{"compound": "low-density a-InGaZnO₄ model with ρ = 5.53 g·cm⁻³", "system": "O atom (bonded to 3 In; 2.94 Å from the defect) at an O vacancy holding one H (charge -1; as H on metal; the missing O was bonded to 3 In and 1 Ga; nearest metals Zn at 1.4 Å, In at 1.8 Å, In at 2.3 Å, Ga at 3.0 Å and Ga at 3.5 Å)", "method": "r²SCAN", "remark": "not checked against measurements; a learned potential made the glass; metals trap two of the electrons, and in HSE06 such forms are almost never as stable as charge +1; includes a lasting rearrangement of the glass; without the cell's charged background, about 0.2 eV higher per unit of positive charge; with the core hole its sign may differ", "O 1s BE shift (initial state only) vs. mean O BE of the defect-free film [eV]": -0.53, "initial-state ΔBE(O 1s) vs. the same atom without the defect [eV]": -0.13}